Calculated properties

compound, symmetry, theory, formation energy from the elements [eV per atom]
Tl2GeTe3, P2_1/c, r2SCAN+rVV10, -0.2
Ca4Ag4Al, I4/mmm, DFT-r2SCAN, -0.3